Simulation summary

With DFT-PBEsol, we obtain for the (110) MgGa2 surface in I4/mmm (film 6.4 angstroms in thickness) a specific surface energy of 0.6 J/m^2.
Calculations on the (100) TlGaSe2 surface in I4/mcm (film 11.9 angstroms in thickness) with WC (remark: doubtful: it includes the strain energy of another functional's geometry) yield a specific surface energy of 0.2 J/m^2.
With SevenNet-l3i5 (machine-learned potential), we obtain for the (110) Y2CuO4 surface in Cmce (film 12.3 angstroms in thickness) a specific surface energy of 1.4 J/m^2.
Calculations on the (010) Mg2GeO4 surface in Pbam (film 13.5 angstroms in thickness) with DFT (LDA) (remark: doubtful: it includes the strain energy of another functional's geometry) yield a specific surface energy of 1.7 J/m^2.
With MS-B86bl, we obtain for the (10-10) surface of RhSn in P63/mmc (10.1 Å film) (remark: doubtful: it includes the strain energy of another functional's geometry) a specific surface energy of 1.2 J/m^2.
Calculations on the (11-20) Mg2CdZnO4 surface in P3m1 (film 6.7 angstroms in thickness) with hybrid DFT (HSE06) yield a specific surface energy of 1.0 J/m^2.
With PET-MAD-S 1.6 (machine-learned potential), we obtain for the (001) LaAuS2 surface in Pmma (film 11.5 angstroms in thickness) a specific surface energy of 0.3 J/m^2.
Calculations on the (010) Rb2PdO2 surface in Cmc2_1 (film 16.8 angstroms in thickness) with hybrid DFT (HSE06) yield a specific surface energy of 0.6 J/m^2.
Calculations on the (111) surface of WRh3 in Pm-3m (11.0 Å film) with r2SCAN+SOC (remark: doubtful: it includes the strain energy of another functional's geometry) yield a specific surface energy of 2.4 J/m^2.
With hybrid DFT (HSE06), we obtain for the (100) D022 NbAl3 surface in I4/mmm (film 7.6 angstroms in thickness) (remark: doubtful: it includes the strain energy of another functional's geometry) a specific surface energy of 2.2 J/m^2.
With DFT (LDA), we obtain for the (100) NpFe2Si2 surface in I4/mmm (film 3.9 angstroms in thickness) a specific surface energy of 1.9 J/m^2.
Calculations on the (010) surface of Ca2Zn3In in Cm (9.1 Å film) with HSEsol (remark: doubtful: it includes the strain energy of another functional's geometry) yield a specific surface energy of 1.0 J/m^2.
Calculations on the (010) Ca3PdCu surface in P2_1/m (film 8.3 angstroms in thickness) with r2SCAN+SOC (remark: doubtful: it includes the strain energy of another functional's geometry) yield a specific surface energy of 0.8 J/m^2.
Calculations on the (110) L21 Ni2CuSb surface (film 6.3 angstroms in thickness) with SevenNet-l3i5 (machine-learned potential) yield a specific surface energy of 0.8 J/m^2.
With PET-OMat-S (machine-learned potential), we obtain for the (110) Hf2CrIn surface in P4/mmm (film 11.5 angstroms in thickness) a specific surface energy of 1.7 J/m^2.
Calculations on the (11-20) surface of MoN2 in P-6m2 (14.4 Å film) with DFT-PBEsol yield a specific surface energy of 3.3 J/m^2.